Compound & Symmetry & Case & Functional & Remark & Result & experimental value \\
\hline
(001)-oriented Ti3Ga2Al surface & Cmmm, orthorhombic & Ga2Al-terminated, with 3 Ti beneath and, on the other side, terminated by 3 Ti, with Ga2Al beneath & r2SCAN & - & mean surface energy γ 2.37 J m-2; mean direction-averaged surface stress (tensile positive) 1.0 N/m & - \\
(101)-oriented ErB2C2 surface & P4/mbm, tetragonal & Er-terminated, with BC beneath and, on the other side, BC-terminated, with BC beneath & r2SCAN & - & mean surface energy γ 1.96 J m-2; mean direction-averaged surface stress (tensile positive) 1.6 N/m & - \\
(010)-oriented Ti5Ge surface & Cmmm, orthorhombic & TiGe-terminated, with Ti beneath and, on the other side, Ti-terminated, with Ti and Ti beneath & r2SCAN & - & mean surface energy γ 1.57 J m-2; mean direction-averaged surface stress (tensile positive) 1.2 N/m & - \\
(010)-oriented La2Pt3Al4Si2 surface & Cmmm, orthorhombic & La-terminated, with Si beneath and, on the other side, Pt-terminated, with 2 Al, Pt and 2 Al beneath & r2SCAN & - & mean surface energy γ 1.47 J m-2; mean direction-averaged surface stress (tensile positive) 1.1 N/m & - \\
(110)-oriented Cu3Au-type Zr3In surface & - & ZrIn-terminated, with 2 Zr beneath and, on the other side, terminated by 2 Zr, with ZrIn beneath & r2SCAN & - & mean surface energy γ 1.89 J m-2; mean direction-averaged surface stress (tensile positive) 1.7 N/m & - \\
(0001)-oriented Sr2CuAgAs2 surface & P-6m2, hexagonal & terminated by half a layer of Sr, with CuAs beneath and, on the other side, terminated by half a layer of Sr, with AgAs beneath & r2SCAN & The ionisation energy lies outside the usual range, so it may be wrong & mean surface energy γ 0.98 J m-2; mean direction-averaged surface stress (tensile positive) 0.3 N/m & - \\
SrMg4Au & Pmma & (100) surface, ending in Mg over Mg and Mg and, on the other side, ending in SrMgAu over Mg & r2SCAN & - & mean surface energy γ 0.84 J m-2; mean direction-averaged surface stress (tensile positive) 0.4 N/m & - \\
(100)-oriented CeGa6 surface & P4/nbm, tetragonal & terminated by 2 Ga, with 2 Ga beneath and, on the other side, CeGa2-terminated, with 2 Ga beneath & r2SCAN & - & mean surface energy γ 0.77 J m-2; mean direction-averaged surface stress (tensile positive) -0.3 N/m & - \\
(10-12)-oriented La2Ni2GeSi surface & P-6m2, hexagonal & NiGe-terminated, with 2 La beneath and, on the other side, NiSi-terminated, with 2 La beneath & r2SCAN & - & mean surface energy γ 1.08 J m-2; mean direction-averaged surface stress (tensile positive) 0.7 N/m & - \\
(100)-oriented W3Al surface & Pm-3n, cubic & W-terminated, with W2Al beneath and, on the other side, W2Al-terminated, with W beneath & r2SCAN & - & mean surface energy γ 3.27 J m-2; mean direction-averaged surface stress (tensile positive) 2.8 N/m & - \\
(100)-oriented Co3CdN surface & Pm-3m, cubic & CoCd-terminated, with Co2N beneath and, on the other side, Co2N-terminated, with CoCd beneath & r2SCAN & - & mean surface energy γ 1.54 J m-2; mean direction-averaged surface stress (tensile positive) 3.3 N/m & - \\
(0001)-oriented Y4Rh9Ge5 surface & R-3m, rhombohedral & Ge-terminated, with Y beneath and, on the other side, Y-terminated, with 3 Rh beneath & r2SCAN & - & mean surface energy γ 1.74 J m-2; mean direction-averaged surface stress (tensile positive) 2.5 N/m & - \\
Sc3Mg3Rh2 & P-62m & (0001) surface, ending in 3 Sc over Mg3Rh2 and, on the other side, ending in Mg3Rh2 over 3 Sc & r2SCAN & - & mean surface energy γ 1.26 J m-2; mean direction-averaged surface stress (tensile positive) 1.7 N/m & - \\
La4AsS3 & I4/mmm & (001) surface, ending in La2AsS over La2S2 and, on the other side, ending in La2S2 over La2AsS & r2SCAN+rVV10 & - & mean surface energy γ 0.81 J m-2; mean direction-averaged surface stress (tensile positive) 1.2 N/m & - \\
(001)-oriented Ca2Rh2Ga3Sn surface & Cm, monoclinic & Ga-terminated, with CaRh beneath and, on the other side, Ga-terminated, with Ca beneath & r2SCAN & - & mean surface energy γ 1.12 J m-2; mean direction-averaged surface stress (tensile positive) 0.9 N/m & - \\
(110)-oriented Zr2Ni7 surface & C2/m, monoclinic & Ni-terminated, with 2 Ni beneath and, on the other side, Ni-terminated, with Zr, Ni and Zr beneath & r2SCAN & - & mean surface energy γ 2.45 J m-2; mean direction-averaged surface stress (tensile positive) 1.5 N/m & - \\
(110)-oriented Co3ZnC surface & Pm-3m, cubic & CoZnC-terminated, with 2 Co beneath and, on the other side, terminated by 2 Co, with CoZnC beneath & r2SCAN & - & mean surface energy γ 2.29 J m-2; mean direction-averaged surface stress (tensile positive) 1.5 N/m & - \\
(0001)-oriented Ni surface & P63/mmc, hexagonal & Ni-terminated, with Ni beneath & r2SCAN & - & mean surface energy γ 2.08 J m-2; mean direction-averaged surface stress (tensile positive) 2.1 N/m & Ni (Fm-3m): mean surface energy = 2.28 J/m² (solid-vapor surface) \\
Sr3Ir4In4 & I-43m & (110) surface, ending in In over 2 Sr and, on the other side, ending in Ir over SrIr2In2 & r2SCAN & - & mean surface energy γ 1.08 J m-2; mean direction-averaged surface stress (tensile positive) 1.0 N/m & - \\
Heusler TmAu2In & Fm-3m & (100) surface, ending in 2 Au over TmIn and, on the other side, ending in TmIn over 2 Au & r2SCAN & - & mean surface energy γ 1.28 J m-2; mean direction-averaged surface stress (tensile positive) 1.0 N/m & - \\
(101)-oriented BaTa4O6 surface & P4/mmm, tetragonal & terminated by O (out of TaO2), with TaO (out of TaO2) and BaTa beneath and, on the other side, terminated by O (out of TaO2), with TaO (out of TaO2) and TaO2 beneath & r2SCAN & - & mean surface energy γ 1.88 J m-2; mean direction-averaged surface stress (tensile positive) 1.8 N/m & - \\
(0001)-oriented Bi8Se7 surface & P-3m1, trigonal & Bi-terminated, with Bi, Se, Bi, Se, Bi, Se, Bi, Bi, Se, Bi, Se, Bi, Se, Se, Bi, Se, Bi, Se, Bi, Bi, Se, Bi, Se, Bi, Se, Bi, Bi, Se, Bi, Se, Bi, Se and Se beneath and, on the other side, Se-terminated, with Bi, Se, Bi, Se, Bi, Bi, Se, Bi, Se, Bi, Se, Se, Bi, Se, Bi, Se, Bi, Bi, Se, Bi, Se, Bi, Se, Bi, Bi, Se, Bi, Se, Bi, Se and Se beneath & r2SCAN+rVV10 & - & mean surface energy γ 0.21 J m-2; cleavage energy Ecl 26.0 meV Å⁻²; mean direction-averaged surface stress (tensile positive) 0.7 N/m & - \\
(010)-oriented mullite-type Bi2Fe4O9 surface & - & Bi-terminated, with 2 O and Fe beneath & r2SCAN+U & - & mean surface energy γ 0.78 J m-2; mean direction-averaged surface stress (tensile positive) 1.4 N/m & - \\
(100)-oriented InAl4S7 surface & Pmn21, orthorhombic & AlS2-terminated, with AlS beneath and, on the other side, InS-terminated, with AlS2 beneath & r2SCAN & - & mean surface energy γ 0.39 J m-2; position of filled surface states above the valence band edge 0.21 eV; mean direction-averaged surface stress (tensile positive) 0.0 N/m & - \\
(100)-oriented Zr3Au2Al surface & Fd-3m, cubic & terminated by half a layer of Zr, with 2 Au beneath and, on the other side, terminated by half a layer of Zr, with 4 Zr beneath & r2SCAN & - & mean surface energy γ 1.85 J m-2; mean direction-averaged surface stress (tensile positive) 1.6 N/m & - \\
LuIr3B2 & P6/mmm & (10-10) surface, ending in LuIr over B and, on the other side, ending in B over 2 Ir & r2SCAN & - & mean surface energy γ 2.26 J m-2; mean direction-averaged surface stress (tensile positive) 1.2 N/m & - \\
(100)-oriented MgMnSe2 surface & P-4m2, tetragonal & MgSe-terminated, with MnSe beneath and, on the other side, MnSe-terminated, with MgSe beneath & r2SCAN+rVV10 & - & mean surface energy γ 0.64 J m-2; position of filled surface states above the valence band edge 0.27 eV; energy of the lowest unoccupied surface state below the CBM 0.12 eV; mean direction-averaged surface stress (tensile positive) 0.1 N/m & - \\
(100)-oriented YScIr2 surface & P4/mmm, tetragonal & YSc-terminated, with 2 Ir beneath and, on the other side, terminated by 2 Ir, with YSc beneath & r2SCAN & - & mean surface energy γ 2.40 J m-2; mean direction-averaged surface stress (tensile positive) -0.2 N/m & - \\
Y4Ni3Cu & Pmm2 & (011) surface, ending in Y over Cu and, on the other side, ending in Y over Ni, Ni, Y and Y & r2SCAN & - & mean surface energy γ 1.49 J m-2; mean direction-averaged surface stress (tensile positive) 0.3 N/m & - \\
(10-11)-oriented BaMgNiF6 surface & P-31c, trigonal & F-terminated, with Ba beneath and, on the other side, F-terminated, with Ni and F beneath & r2SCAN+U & - & mean surface energy γ 0.66 J m-2; position of filled surface states above the valence band edge 0.14 eV; energy of the lowest unoccupied surface state below the CBM 1.36 eV; mean direction-averaged surface stress (tensile positive) 0.2 N/m & - \\
(01-15)-oriented ZnCr2SnO6 surface & R3, rhombohedral & O-terminated, with Zn beneath and, on the other side, O-terminated, with O and CrSn beneath & r2SCAN+U & - & mean surface energy γ 1.73 J m-2; position of filled surface states above the valence band edge 0.93 eV; energy of the lowest unoccupied surface state below the CBM 0.61 eV; mean direction-averaged surface stress (tensile positive) 1.3 N/m & - \\
(100)-oriented La2Ni4GaP3 surface & P-4m2, tetragonal & LaNi2P2-terminated, with LaNi2GaP beneath and, on the other side, LaNi2GaP-terminated, with LaNi2P2 beneath & r2SCAN & - & mean surface energy γ 1.23 J m-2; mean direction-averaged surface stress (tensile positive) 2.7 N/m & - \\